Within PBEsol, Na₂ThP₂ (space group No. 164) (+1.5% uniaxial deformation along [0001]) is found to have a calculated energy band gap of 1.3 eV. Within r2SCAN, CsTlIn₂I₄ (space group No. 10) (-1% uniaxial deformation along [010]) is found to have a distance from In to its farthest first-shell neighbor of 3.599 Å and a mean ε_trans of 0.399 %.